Calculated properties

1. Sc6Ru5Pd (Immm, orthorhombic): r2SCAN permittivity at 633 nm (ε1) 2.2, permittivity at 633 nm (ε2) 12